{"compound": "clean (111)B surface of InAs with 2×2 reconstruction", "system": "neutral Ga atom on In's site, lateral cell area of 1.92 nm²", "method": "r2SCAN+rVV10", "⟨d(Ga–host)⟩ for Ga in atomic layer 2 [Å]": 2.45, "⟨d(Ga–host)⟩, layer 4 [Å]": 2.48, "average Ga–host bond length for Ga in the sixth atomic layer [Å]": 2.47}